First-principles data

Calculations on an O atom (bonded to 1 In, 1 Ga and 1 Zn; 3.66 Å from the defect) at interstitial H (charge -1; as H on metal; nearest metals In at 1.8 Å, Ga at 2.7 Å, Zn at 2.9 Å, Ga at 2.9 Å and In at 2.9 Å) in a-InGaZnO₄ model prepared by cooling at 3 K/ps with r²SCAN (remark: such values missed their lab check; a learned potential made the glass; usually not the lowest form at this charge; includes a lasting rearrangement of the glass) yield a quadrupole coupling C_Q of ¹⁷O of 5.73 MHz and a field-gradient asymmetry η of 0.34. With r²SCAN, we obtain for an O atom (bonded to 3 In; 3.15 Å from the defect) at interstitial H (charge +1; as a hydroxyl; nearest metals Zn at 2.2 Å, Ga at 2.4 Å, In at 2.5 Å, In at 2.8 Å and In at 2.9 Å) in In-Ga-Zn oxide (amorphous, 5:1:3 metal atomic ratio) (remark: such values missed their lab check; a learned potential made the glass) a quadrupole coupling C_Q of ¹⁷O of 5.14 MHz and a field-gradient asymmetry η of 0.67. With r²SCAN, we obtain for an O atom (bonded to 4 In; 3.50 Å from the defect) at an O vacancy (charge +2; the missing O was bonded to 4 In; nearest metals In at 2.0 Å, In at 2.1 Å, In at 2.3 Å, In at 2.6 Å and In at 3.4 Å) in amorphous indium-zinc oxide (2:1 In:Zn) (remark: such values missed their lab check; a learned potential made the glass) a quadrupole coupling C_Q of ¹⁷O of 1.30 MHz and a field-gradient asymmetry η of 0.43. Calculations on an O atom (bonded to 2 In and 1 Ga; 3.13 Å from the defect) at an O vacancy (charge 0; the missing O was bonded to 3 In; nearest metals In at 1.8 Å, In at 1.8 Å, In at 2.1 Å, Ga at 3.6 Å and Zn at 3.7 Å) in amorphous In-Ga-Zn oxide (In:Ga:Zn = 3:1:2) with LAK on r2SCAN geometries (remark: such values missed their lab check; a learned potential made the glass) yield a quadrupole coupling C_Q of ¹⁷O of 4.82 MHz.